First-principles data

| crystal | space group | method | computed minimum vertical band gap [eV] |
|---|---|---|---|
| MgBeO<sub>2</sub> | I-42d | DD-r2SCANH | 8.264 |
| Pb<sub>3</sub>Ge<sub>5</sub>Se<sub>2</sub>Te<sub>6</sub> | Cm | HSE06 hybrid DFT | 0.796 |